DFT results

When the (11-20) surface of MoP in P-6m2 (6.4 Å film) is calculated with GGA-PBEsol, the density of states within about 0.2 eV of the Fermi level is 0.750 states/eV per atom.
When the (11-20) surface of chromium monosilicide in P6_3/mmc (thickness t = 8.3 Å) is calculated with LDA (remark: doubtful), the density of states within about 0.2 eV of the Fermi level is 0.782 states/eV per atom and the spin polarisation near the Fermi level is 9.11 %.
We ran GGA-PBEsol on InAlPBi in R3m (remark: doubtful) and found that its density of states within about 0.2 eV of the Fermi level is 0.030 states/eV per atom.
When SrCo2As2 in I4/mmm is calculated with AM05, the density of states within about 0.2 eV of the Fermi level is 0.739 states/eV per atom, the spin polarisation near the Fermi level is 24.05 % and the largest spin moment on one atom is 0.457 μB.
When the (11-20) surface of HfZr3 in P-6m2 (4.8 Å film) is calculated with GGA-PBE, the density of states within about 0.2 eV of the Fermi level is 1.522 states/eV per atom.
When copper is calculated with LDA, the density of states within about 0.2 eV of the Fermi level is 0.308 states/eV per atom and the mean Fermi velocity is 10.80 10⁵ m/s.
We ran r²SCAN on a (010) slab of PtNiSi2 (~12 Å thick, indexed on the ordered crystal's axes, outermost Pt replaced by Pd) and found that its density of states within about 0.2 eV of the Fermi level is 0.430 states/eV per atom.
We ran LDA on the (010) surface of FeB-type titanium monosilicide (thickness t = 7.2 Å) and found that its density of states within about 0.2 eV of the Fermi level is 0.704 states/eV per atom.
When a freestanding sheet of hafnium(IV) telluride in P-3m1 (number of layers: 1) is calculated with LDA, the density of states within about 0.2 eV of the Fermi level is 0.300 states/eV per atom.
We ran GGA-PBEsol on NiFe in R-3m and found that its density of states within about 0.2 eV of the Fermi level is 0.895 states/eV per atom, its mean Fermi velocity is 3.508 10⁵ m/s, its spin polarisation near the Fermi level is -48.99 % and its largest spin moment on one atom is 2.441 μB. In experiments on Fe0.5Ni0.5 (alloy, Fm-3m), the ordered moment is 2.6 μB (for Fe, neutron diffraction and magnetometry).
When LiPd2Sn in Fm-3m is calculated with LDA, the density of states within about 0.2 eV of the Fermi level is 0.408 states/eV per atom and the mean Fermi velocity is 8.482 10⁵ m/s.
When the (100) surface of BaFe2PAs in I4mm (5.7 Å film) is calculated with GGA-PBE (remark: doubtful), the density of states within about 0.2 eV of the Fermi level is 1.191 states/eV per atom.